r²SCAN predicts that Al1 Cu4 La1 Sc2 (R-3m, #166) has a shear modulus G of 26.0 GPa, a modulus of elasticity in tension of 69.5 GPa, a Poisson coefficient of 0.34, a density of 5.70 g/cm3, a B of 71.0 GPa and a universal elastic anisotropy (AU) of 0.44.
r2SCAN+rVV10 shifted to the HSE06 gap predicts that KSbP2Se6 (P21) has a calculated offset of the absorption onset above the band gap of 0.10 eV, a photon energy at which the direct absorption coefficient reaches 10 μm⁻¹ of 2.90 eV, a direct absorption coefficient at 589 nm of 0.00 per μm and a η_max of an ideal 0.5 μm thick solar cell (direct transitions only) of 8.6 %.
r²SCAN predicts that MnFeCo2 (Imm2) has a logarithmic volume derivative of the magnetic moment of 0.43 and a B of 174 GPa.
r²SCAN gives Sc5ZrPt4 (P4/mmm) a worst-axis resistivity scaling figure of merit ρ0 × λ of 24.6 ×10⁻¹⁶ Ω m².
r2SCAN+rVV10 predicts that ordered K₁.₅Na₀.₅USe₃ (C2/m, #12) has a Js of 0.13 T and a spin polarization of the density of states at the Fermi level of 100 %.
r²SCAN gives Ag2 Co2 La7 (Imm2, #44) an average Bader charge of La of 0.83 e, an average Bader charge of Co of -1.65 e and an average Bader charge of Ag of -1.25 e.
r²SCAN gives Au2 Bi1 Pd5 (I4/mmm, #139) an interband contribution to ε2 at 0.5 eV of 64, an interband contribution to ε2 at 0.75 eV of 52, an interband contribution to ε2 at 1 eV of 52, an interband contribution to ε2 at 1.25 eV of 44, an interband contribution to ε2 at 1.5 eV of 35 and an interband contribution to ε2 at 2 eV of 23.
r2SCAN+U shifted to the HSE06 gap predicts that Ba2 Co1 O5 Y1 (P2₁, #4) has a photon energy at which the direct absorption coefficient reaches 1 μm⁻¹ of 3.39 eV, a calculated offset of the absorption onset above the band gap of 0.04 eV, a photon energy at which the direct absorption coefficient reaches 10 μm⁻¹ of 3.71 eV, a direct absorption coefficient at 589 nm of 0.00 per μm and a η_max of an ideal 0.5 μm thick solar cell (direct transitions only) of 1.8 %.